Simulation summary

crystal & symmetry & method & 3d-projected local density of states at the Fermi level per eV per nickel atom & 4s-projected local density of states at the Fermi level per eV per gallium atom & 4p-projected local density of states at the Fermi level per eV per gallium atom \\
\hline
GaMg$_6$Ni$_2$ & Immm & r2SCAN meta-GGA & 0.54 & 0.055 & 0.54 \\